Calculated properties

| formula | space group | case | theory | result |
|---|---|---|---|---|
| InBNSb | P3m1 | - | MACE-MPA-0 (machine-learned potential) | bulk modulus 49 GPa |
| 1T-titanium(IV) selenide | - | - | LDA | density of states within about 0.2 eV of the Fermi level 0.336 states/eV per atom; mean Fermi velocity 4.466 10⁵ m/s |
| Al12 Mo1 Ti2 W1 | No. 139 | pressure: 6 GPa | PBEsol | density of states within about 0.4 eV of the Fermi level 0.323 states/eV per atom |
| LiAuRe2O8 | I-4 | - | mBJ | mean electron mass 1.27 electron masses |
| rhombohedral Ba2BiTaO6 | - | +1.6% biaxial strain in (0001), no Poisson relaxation | r²SCAN | energy relative to the unstrained cell 7.937 meV/atom; mean in-plane stress, positive in tension 4.837 GPa |
| Al4 Ga1 N5 | No. 160 | (0001) biaxial strain, ε = -0.8% | PET-MAD-S 1.6 (machine-learned potential) | energy relative to the unstrained cell 2.253 meV/atom; mean in-plane stress, positive in tension -4.177 GPa |
| Al1 Cd1 S7 Y3 | No. 173 | (0001) biaxial strain, ε = +1.5% | PET-MAD-S 1.6 (machine-learned potential) | volume 21.7 Å³ per atom |
| Al2 Ir1 Li1 | No. 225 | in the unit cell of LiIrGa2 | PBE | density of states within about 0.2 eV of the Fermi level 0.393 states/eV per atom; mean Fermi velocity 7.744 10⁵ m/s |
| Pb3 Se2 Te1 | No. 15 | - | PBE | lattice constant a 7.754 Å; lattice constant b 13.47 Å; lattice constant c 7.761 Å; density 7.886 g/cm³; mean distance to the nearest neighbour 3.117 Å; β of the conventional cell 109.5 ° |
| cadmium(II) sulfate | No. 216 | pressure: 1.5 GPa | PBE0 | computed smallest direct gap 6.102 eV |
| InAlSb2 | P3m1 | - | PBEsol | mean electron mass 0.06 electron masses |
| Sn2S3Se | Imm2 | +1.5% biaxial strain in the (001) plane | HSE06@PBE | computed smallest direct gap 1.516 eV |